Simulation summary

With PBE0-D3(BJ) on r2SCAN+rVV10 geometries, we obtain for the reaction Si-O + HBr → Si-Br + H-O of one molecule with one Si-O bond in B/P co-doped amorphous silica (3 B and 2 P per 14 Si, Si28B6P4O75 supercell) (for the bond with the lowest-energy transition state found) (remark: barely checked against measurements; the glass is a bond-switching model; probably about 0.2 eV too low, to judge by coupled cluster on molecules; a higher saddle may lie on the way) an Ea (from the molecule's lowest state next to the bond) of 1.01 eV.
With HSE06 ΔSCF on r2SCAN+rVV10 geometries, we obtain for a V atom (in C3H7O2V; bonded to 2 O, and to 2 O of the surface) of the adsorbed product of the step O-H* + O-VO(OiPr)2* → (O)2VO(OiPr)* + iPrOH (earlier: VO(OiPr)3 binds at O-H and loses OiPr as iPrOH) on amorphous SiO2 with 4.1 OH groups/nm² (coverage = 0.69/nm2) (remark: not checked against measurements; one small patch, and a learned potential made the glass; the surface is metastable, as it has a lower form; the product may have lower forms; less sure, as electrons probably drifted into a level that the hole pulls down; less sure for a transition metal in a compound) a core-level V 2p3/2 binding-energy shift (relative to V bonded to 4 O in gaseous VO(OiPr)3) of 1.28 eV.
With RPBE, we obtain for Cu at the Σ3 (111)[1-10] symmetric tilt grain boundary of bcc Ta (1 solute atom per 0.76 nm²) (remark: only its sign in r2SCAN was checked against measurements) a Rice-Wang change in work of separation per solute atom, solute at its most stable site on either fracture surface (negative if embrittling) of -0.15 eV.
With r2SCAN+rVV10//rev-vdW-DF2, we obtain for the Si3H8* → SiH3SiH2* + SiH3* step on Si-terminated NbSi2(10-12) already holding 3.9 N(CH3)2* per nm² (surface cell area 1.53 nm²) (remark: not checked against measurements; an adsorbed state may be short-lived; it may split as it lands; the surface itself rearranges; the layer rearranges into a higher form than its reference, and a lower one may exist) a reaction energy relative to isolated adsorbed species, without coadsorbate interactions of -1.22 eV.
Calculations on bulk diffusion of Cu in Ir with r2SCAN (remark: this method missed its lab check) yield a relative energy of substitutional Cu, referenced to the most stable Cu state there of 0.00 eV and a ΔE(Cu_Ir–V_Ir) vs. the lowest-energy Cu configuration there of 1.66 eV.
Calculations on a Si atom (bonded to 3 O at 1.63 to 1.67 Å and 1 Si at 2.48 Å; 1.3 Å from the defect's centre; 5.3 Å into the amorphous SiO2 from the other interface) at an O vacancy (charge 0; 5.1 Å into the amorphous SiO2 from the interface) in a stack of Si3N4 capped with SiO2 with HSE06 ΔSCF (remark: atoms' shifts narrowly missed their lab check; one small model of the interface; the frozen core made Si's shifts 12% too large in test molecules; includes this model's interface dipole) yield a Si 2p chemical shift from the average binding energy in the bulk-like region of the amorphous Si3N4 in the absence of the defect of 1.11 eV.
Calculations on an ordered monolayer of the alcohol C4H10O (R-OH → RO* + H*, R = butyl, H* on a surface anion) on bare β-Ga2O3(010) (1.46 molecules per nm², 1 per cell) with optB88-vdW on rev-vdW-DF2 geometries (remark: not checked against measurements; the uncoated surface has a lower, rebuilt form; includes a rearrangement of the surface) yield a monolayer formation energy per molecule from the uncoated substrate and the vapor (negative values favorable) of -2.93 eV.
Calculations on the point defect Pd(Ni) in trinickel silicide (space group Pm-3m) with PBEsol on r2SCAN geometries (remark: not checked against measurements) yield a solution energy of Pd relative to bulk Pd and bulk Ni of 0.43 eV.
Calculations on a free-standing 0.62 nm thick (110) film of CoSi (space group P213) (12 atomic layers, both faces Si-terminated and cut 0.58 Å above the next Co/Si layer, with 3.7 H atoms/nm² adsorbed in an ordered layer on the top face, 300 K, current along [001]) with PBEsol on rescaled r2SCAN geometries (remark: not checked against measurements; functionals differ widely on its moments) yield a G_ball/W (ΔEF = -0.2 eV) of 2.10 G₀/nm, a G_ball/W (ΔEF = -0.1 eV) of 2.76 G₀/nm, a G_ball/W (ΔEF = +0.1 eV) of 2.90 G₀/nm and a G_ball/W (ΔEF = +0.2 eV) of 2.89 G₀/nm.
With r2SCAN, we obtain for an O atom (bonded to 3 In and 1 Ga; 3.46 Å from the defect) at interstitial H (charge +1; as a hydroxyl; nearest metals Ga at 2.4 Å, Ga at 2.5 Å, In at 2.6 Å, In at 2.6 Å and In at 2.7 Å) in a-InGaO (In:Ga = 1:1) (remark: not checked against measurements; a learned potential made the glass; without the cell's charged background, about 0.2 eV higher per unit of positive charge; with the core hole its sign may differ) an initial-state O 1s core-level binding energy shift relative to the O average in the defect-free film of 0.04 eV and an initial-state O 1s core-level binding energy shift relative to the same atom in the defect-free structure of 0.58 eV.
Calculations on SiBrN(CH3)2* → N(CH3)2* + SiBr* on the Si-terminated ZrSi2(021) surface (c < a < b) with r2SCAN+rVV10//rev-vdW-DF2 (remark: the same calculation in rev-vdW-DF2 missed its lab check) yield an activation energy from the adsorbed reactant of 0.52 eV.
With r2SCAN, we obtain for Mg on In's site in InAlP2 (space group P-4m2) a d_min(Mg–P), q = 0 of 2.49 Å, a Mg off-site displacement, q = 0 of 0.04 Å, a d_min(Mg–P), q = -1 of 2.51 Å and a Mg off-site displacement, q = -1 of 0.01 Å.
Calculations on a C atom (in C5HF6O2; bonded to O and 2 C; one of 2 alike) of reacted hexafluoroacetylacetone (enol) (split into C5HF6O2 (on Y) and H (on O)) on (111) facet of Y2O3 in the bixbyite structure, hydroxylated to 3.1 bridging OH per nm² (coverage = 0.52/nm2) with r2SCAN ΔSCF on r2SCAN+rVV10 geometries (remark: not checked against measurements; other products may be lower; less sure, as electrons probably drifted into a level that the hole pulls down) yield a core-level C 1s binding-energy shift (relative to C bonded to O and 2 C in gaseous Hhfac, a mean over 2 such atoms) of -2.56 eV and a final-state (screening) part of the C 1s shift (relative to C bonded to O and 2 C in gaseous Hhfac, a mean over 2 such atoms) of -1.41 eV.
With HSE06, we obtain for the point defect O(i) in hexagonal lanthanum(III) oxide (M_tot = 0 μ_B at q = +2, M_tot = 1 μ_B at q = +1, metastable state at q = +1) (remark: one charge is never the lowest (negative U); the host also self-traps holes; from an extrapolated curve; such barriers missed their lab check, and real ones can be far lower) a ΔEb for h⁺ capture (Marcus), initial charge state +1 of 0.31 eV.
Calculations on a perovskite CaTiO3 supercell of 8 formula units with 2 Ca replaced by Na and 1 O removed (zero-stress geometry in P1, lowest-energy atomic arrangement found, axes chosen so that apc ≤ bpc ≤ cpc) with r2SCAN+rVV10 (remark: not checked against measurements; the perovskite cell's tilts and polarity may come from its cation order) yield a mean octahedron–anion–octahedron bond angle of 155.1 ° and a maximum angular distortion of the unit cell from 90° of 0.9 °.
Calculations on gaseous GeMe3(NiPr2) (name: (diisopropylamino)trimethylgermane) with r2SCAN-D4//ωB97X-D3(BJ) (remark: not checked against measurements) yield a vertical IE of 7.04 eV and an adiabatic ionization potential of 6.67 eV.
Calculations on a surface Hf atom (bonded to 5 O, and to F and C of the adsorbate; 1.4 Å below the adsorbate-free surface's top heavy atom) beside reacted hexafluorobutadiene (split into C4F4 (on Hf and O) and 2 × F (on Hf)) on clean m-HfO2(001) (coverage = 0.95/nm2) with PBEsol ΔSCF on r2SCAN+rVV10 geometries (remark: its lab check passed, but had no case like this; the surface is metastable, as it has a lower form; its calibration, in a metal, may not carry over; other products may be lower; less sure for a transition metal in a compound) yield a Hf 4f7/2 binding energy (referenced to the vacuum level of the adsorbate-free surface, calibrated to one measured line) of 22.02 eV.
Calculations on the reaction Sc* + NH3(g) → Sc(NH3)* at a top Sc atom (originally bonded to 6 F) on ScF3(100) (6-fold coordinated site) (1.62 nm² surface cell) with r2SCAN+rVV10 (remark: not checked against measurements; a state may be metastable) yield a reaction energy of ligand uptake of -1.33 eV.
With RPBE on rescaled r2SCAN geometries, we obtain for interstitial He diffusion in titanium disilicide (space group Cmcm) (remark: not checked against measurements; reaching this path from the most stable site may cost more) a diffusion barrier along [001] without ZPE correction of 0.84 eV and a migration energy Em along [001] including r2SCAN ZPE of 0.79 eV.
With optB88-vdW//rev-vdW-DF2, we obtain for adsorbed CH3C(O)CC(CH3)O on Mo(110) with preadsorbed O at 11.4 atoms/nm² (surface cell area 1.75 nm²) (remark: the same calculation in rev-vdW-DF2 missed its lab check on clean surfaces; the layer has a lower arrangement that the search missed; the clean surface's cell may differ in width) a coverage-induced change in adsorption energy from the clean surface (positive if weaker) of 1.30 eV.
With PBEsol ΔSCF on r2SCAN+rVV10 geometries, we obtain for a Cl atom (in ClH2Si; bonded to Si, and to Pt of the surface) of the adsorbed product of the step SiH2Cl2 → SiH2Cl* + Cl* on bare Pt(111) surface (coverage = 0.94/nm2) (remark: its lab check passed, but had no case like this; the program warned about the relaxation's electronic state; the product may have lower forms) a Cl 2p3/2 core-level binding energy relative to EF (calibrated against one experimental peak) of 198.66 eV.
Calculations on the F(N)–Ca(Ga) center in gallium(III) nitride (lowest-energy configuration for each charge state) with HSE06 (remark: not checked against measurements) yield a formation energy relative to the unstrained crystal at -1.5% hydrostatic volume strain, charge -1, Fermi energy at the valence band edge of 269 meV, a formation enthalpy change of the defect in charge state -1 with -2% equibiaxial strain in the (001) plane, Fermi energy at the valence-band edge of 242 meV, a ΔE_form (-1% strain, uniaxial stress ∥ [100], q = -1, EF at VBM, most stable orientation) of -30 meV and a ΔE_form (+1% strain, uniaxial stress ∥ [100], q = -1, EF at VBM, most stable orientation) of -130 meV.
With ωB97X-D3(BJ) (ωB97X-V for some structures), we obtain for the gas-phase ligand exchange W((CH3)3CN)2(N(CH3)2)2 + AlH3 → WH((CH3)3CN)2(N(CH3)2) + AlH2(N(CH3)2) an entropy change at 298 K and 1 bar from the separated reactants to the singlet activated complex of step 2 of 2 of -199.6 J/(mol K) and a zero-point part of the activation enthalpy with respect to the separated reactants in step 2 of the 2-step singlet mechanism of 12.6 kJ mol⁻¹.
With B3LYP-D4/C-PCM with no outer waters, we obtain for [NiCl4(H2O)2]- (solvent: water) (doublet state, octahedral geometry) an O-H bond distance (most positive H) of 0.972 Å, a zero-point vibrational energy (ZPVE) of 142.7 kJ mol⁻¹ and a Ni coordination number of 6.